Computed values

GGA-PBEsol run on (101)-oriented alpha-cristobalite SiO2 with 4.9 Q3 Si-OH surface sites per nm², band of the antisymmetric Si-Cl stretch of Cl bonded to Si (mixed with the skeletal bend at Si bonded to three Cl and O; 2 modes per cell) at the reacting site after the step Hf-O-H* + SiCl4 → Hf-O-SiCl3* + HCl (earlier: HfCl4 binds at O-H and loses Cl as HCl, then H2O replaces the grafted group's Cl with OH, releasing HCl (three times)), 1.6 nm² cell (remark: the product may have lower forms) finished: mean length of the stretching bonds = 2.034 Å
r2SCAN+rVV10 run on otherwise H-covered Si(110), band of the Si-H stretch of SiH bonded to three Si (3 modes per cell) at the reacting site after the step SiHCl3(g) → SiHCl2* + Cl* (at two bonded surface atoms (bare Si and bare Si)), 1.3 nm² cell (remark: the product may have lower forms) finished: mean length of the stretching bonds = 1.490 Å, Cartesian force constant between the bond's two atoms (along the bond) = 16.3 eV/Å²